When a crystalline MgTa gate on Al₂O₃, with 7 O/nm² at the interface is calculated with DFT-r2SCAN (remark: a learned potential made the glass), the work function of the separated electrode is 3.553 eV and the ideal work of separation with unrelaxed surfaces is 2.289 J m-2.

When a Pt₃Ti gate on HfO₂ is calculated with DFT-r2SCAN (remark: a learned potential made the glass), the work function of the separated electrode is 4.452 eV and the ideal work of separation with unrelaxed surfaces is 2.200 J m-2.

We ran DFT-r2SCAN on a crystalline MoOs gate on ZrO₂, with 2 O/nm² at the interface (remark: a learned potential made the glass) and found that its work function of the separated electrode is 4.962 eV and its ideal work of separation with unrelaxed surfaces is 2.814 J m-2.

When a Mo₃Tl gate on Al₂O₃ is calculated with DFT-r2SCAN (remark: a learned potential made the glass), the work function of the separated electrode is 3.966 eV and the ideal work of separation with unrelaxed surfaces is 0.733 J m-2.

When a crystalline V₃Ti gate on ZrO₂, with 2 O/nm² at the interface is calculated with DFT-r2SCAN (remark: a learned potential made the glass), the work function of the separated electrode is 4.438 eV and the ideal work of separation with unrelaxed surfaces is 4.057 J m-2.

When a crystalline W₃ZrN₄ gate on Al₂O₃, with 7 O/nm² at the interface is calculated with DFT-r2SCAN (remark: a learned potential made the glass), the work function of the separated electrode is 5.446 eV.

When Ba3Sr on amorphous ZrO2 is calculated with DFT-r2SCAN (remark: a learned potential made the glass), the work function of the separated electrode is 2.402 eV.

We ran DFT-r2SCAN on crystalline NbZrC2 on amorphous HfSiO4 with 2 O/nm² between them (remark: a learned potential made the glass) and found that its work function of the separated electrode is 5.097 eV and its ideal work of separation with unrelaxed surfaces is 2.014 J m-2.

When a crystalline W₃Be gate on ZrO₂, with 2 O/nm² at the interface is calculated with DFT-r2SCAN (remark: a learned potential made the glass), the work function of the separated electrode is 4.647 eV and the ideal work of separation with unrelaxed surfaces is 3.473 J m-2.

We ran DFT-r2SCAN on Nb3Ba on amorphous Al2O3 (remark: a learned potential made the glass) and found that its work function of the separated electrode is 2.272 eV and its ideal work of separation with unrelaxed surfaces is 1.969 J m-2.

We ran DFT-r2SCAN on a HfRu gate on HfO₂ (remark: a learned potential made the glass) and found that its work function of the separated electrode is 3.655 eV and its ideal work of separation with unrelaxed surfaces is 3.403 J m-2.

We ran DFT-r2SCAN on a Pb₃Ir gate on ZrO₂ (remark: a learned potential made the glass) and found that its work function of the separated electrode is 3.867 eV and its ideal work of separation with unrelaxed surfaces is 0.216 J m-2.

When crystalline HfTa on amorphous Al2O3 with 7 O/nm² between them is calculated with DFT-r2SCAN (remark: a learned potential made the glass), the work function of the separated electrode is 4.180 eV and the ideal work of separation with unrelaxed surfaces is 2.130 J m-2.

We ran DFT-r2SCAN on a crystalline Ti₃HfC₄ gate on HfO₂, with 7 O/nm² at the interface (remark: a learned potential made the glass) and found that its work function of the separated electrode is 5.335 eV.

When a VSi₃ gate on HfO₂ is calculated with DFT-r2SCAN (remark: a learned potential made the glass), the work function of the separated electrode is 4.711 eV and the ideal work of separation with unrelaxed surfaces is 1.565 J m-2.

We ran DFT-r2SCAN on a Ta₃Ni gate on Al₂O₃ (remark: a learned potential made the glass) and found that its work function of the separated electrode is 4.107 eV and its ideal work of separation with unrelaxed surfaces is 2.808 J m-2.